Computed values

Crystal, Space group, Functional, Remark, Highest optical phonon frequency at Γ [cm^-1]
MgCd5Se2Te4, P3m1, DFT (r2SCAN), without LO-TO splitting, 270
VTe2, P-3m1, rVV10, without LO-TO splitting, 248